1. Pb<sub>7</sub>STe<sub>6</sub> in #2, In<sub>Pb</sub> (site 4 of 4), site fraction 1/14: DFT (r2SCAN) lattice constant a 4.563 Å, lattice constant b 7.883 Å, lattice constant c 13.63 Å, mean distance from the doped site to its 6 nearest neighbours 3.088 Å, change in volume per atom -0.694 %
2. ClH<sub>2</sub>La in #166, sheet, N = 2 layers: r2SCAN+D3(BJ) cleavage energy 0.2 J/m²
3. HfN<sub>4</sub>Nb<sub>2</sub>Zr in #156, Bi<sub>Nb</sub> (site 1 of 2), site fraction 1/8: r2SCAN+SOC density of states within about 0.4 eV of the Fermi level 0.253 states/eV per atom
4. Co<sub>2</sub>Rh in #129: DFT (r2SCAN) calculated band gap 0.0 eV
5. WSnS4 in Pmmn, sheet, 3 layers: rVV10 cleavage energy 0.5 J/m²
6. KTe<sub>2</sub>Tl in #140, Sn<sub>Tl</sub>, site fraction 1/8: hybrid DFT (HSE06) (remark: doubtful) substitution energy -0.1 eV
7. Au<sub>2</sub>Ga<sub>2</sub>Sn in #194: OFR2 density of states within about 0.2 eV of the Fermi level 0.340 states/eV per atom
8. Ag<sub>4</sub>AlCo<sub>2</sub>Cu in #99: DFT-PBEsol (remark: doubtful) spin polarisation near the Fermi level -35.37 %
9. TiAl3-type Pd<sub>3</sub>Ta, Pt<sub>Pd</sub> (site 2 of 2), site fraction 1/27: HLE17 density of states within about 0.4 eV of the Fermi level 0.511 states/eV per atom
10. Cl<sub>5</sub>K<sub>2</sub>Ni in #107: SevenNet-l3i5+D3(BJ) (machine-learned potential) shear modulus (Hill average) 6.47 GPa, Young's modulus (Hill average) 17.28 GPa, elastic constant C11 25.70 GPa, elastic constant C12 11.16 GPa, elastic constant C13 14.50 GPa, elastic constant C33 25.80 GPa
11. Hf<sub>3</sub>Mg<sub>5</sub> in #123, Pb<sub>Mg</sub> (site 3 of 3), site fraction 1/20: DFT-PBEsol density of states within about 0.4 eV of the Fermi level 0.650 states/eV per atom
12. Rb2ZrBr6 in Fm-3m: DFT (LDA) calculated band gap 2.6 eV
13. As<sub>2</sub>SSc<sub>6</sub> (0 1 0) in #12, 5.6 Å thick film: BEEF-vdW work function 3.6 eV
14. InMgNSc<sub>2</sub> in #123, neutral H<sub>i</sub>, periodic cell with 30 atoms: r2SCAN+D3(BJ)-ATM density of states within about 0.4 eV of the Fermi level 0.220 states/eV per atom
15. Al<sub>3</sub>In<sub>3</sub>Rb<sub>4</sub> in #44: DFT-PBEsol volume 34 Å³ per atom
16. BaGeMg<sub>4</sub>Si<sub>2</sub> in #123, neutral Mg<sub>Ge</sub>, periodic cell with 32 atoms: DFT (r2SCAN) density of states within about 0.4 eV of the Fermi level 0.213 states/eV per atom
17. LaNiPt<sub>4</sub> in #191: hybrid DFT (HSE06) elastic constant C33 321.3 GPa, elastic constant C44 77.90 GPa, Poisson's ratio (Hill average) 0.320, longitudinal speed of sound in a polycrystal 4.337 km/s, transverse speed of sound in a polycrystal 2.230 km/s, elastic Debye temperature 285.7 K
18. Ca2Pd3Sn2 in R3m, neutral Ca vacancy (13-fold site), 28-atom cell: MS-PBEl (remark: doubtful: the cell, or its vacuum, may be too small for this result) density of states within about 0.4 eV of the Fermi level 0.515 states/eV per atom
19. Mn<sub>2</sub>O<sub>6</sub>SnZn in #146, neutral Mn<sub>Sn</sub>, periodic cell with 40 atoms: DFT (r2SCAN) mean outward shift of the defect site's first shell of neighbours -0.124 Å, largest shift of a host atom 0.209 Å
20. CdGa<sub>11</sub>Sc<sub>4</sub> in #123, middle pair: DFT (LDA) density of states within about 0.4 eV of the Fermi level 0.362 states/eV per atom
21. Cd2Hg2S2SeTe in Amm2: PET-OMat-S (machine-learned potential) shear modulus (Hill average) 13.86 GPa, Young's modulus (Hill average) 37.57 GPa, highest zone-centre vibration of the computed cell 225.7 cm⁻¹, energy of mixing from Cd4S2SeTe and Hg4S2SeTe in the Amm2 structure 3.401 meV/atom, Poisson's ratio (Hill average) 0.356, longitudinal speed of sound in a polycrystal 3.154 km/s
22. GeTa<sub>2</sub> in #62: DFT-PBEsol calculated band gap 0.0 eV [measured: GeTa2 (phase not stated): band gap = 0 eV (a metal, no gap)]
23. Rb2Na2Cu2SbP in Pm: hybrid DFT (HSE06) formation energy -0.4 eV per atom
24. Ge3S2I2 in C2/m: hybrid DFT (HSE06) mean electron effective mass 0.21 electron masses
25. CoPS (1 0 0) in #29, 8.0 Å thick film: HSE12s (remark: doubtful: it includes the strain energy of another functional's geometry) surface energy 1.4 J/m²
26. Br<sub>2</sub>I<sub>4</sub>Sn<sub>3</sub> in #164, neutral Li<sub>i</sub>, periodic cell with 36 atoms: hybrid DFT (HSE06) (remark: doubtful) net spin moment of the cell 0.000 μB, largest spin moment on one atom 0.035 μB
27. Rh<sub>2</sub>Y<sub>2</sub>Zn in #71, Al<sub>Zn</sub>, with 16.7% aluminum: DFT (r2SCAN) density of states within about 0.4 eV of the Fermi level 0.489 states/eV per atom
28. BaF<sub>6</sub>Si in #225: r2SCAN-L mean electron effective mass 0.64 electron masses
29. CsLiMgS<sub>2</sub> in #119, neutral V<sub>Li</sub>, 25-atom cell, chemical potentials of the pure elements: r2SCAN+D4 formation energy 3.8 eV
30. Li<sub>4</sub>O<sub>5</sub>Se in #15, vanadium-for-selenium substitution, site fraction 1/4: PBEsol+U (remark: doubtful: the result may owe much to the strain of another method's geometry) largest spin moment on one atom 0.447 μB
31. Co<sub>2</sub>Ni<sub>8</sub>Zn in #12: DFT-PBEsol density of states within about 0.4 eV of the Fermi level 1.198 states/eV per atom, spin polarisation near the Fermi level -59.81 %, shear modulus (Hill average) 104.1 GPa, Young's modulus (Hill average) 269.7 GPa, largest spin moment on one atom 1.746 μB, Poisson's ratio (Hill average) 0.295
32. F<sub>3</sub>KSn in #148: DFT-PBEsol lowest optical phonon at the zone centre (negative if imaginary) 85.92 cm⁻¹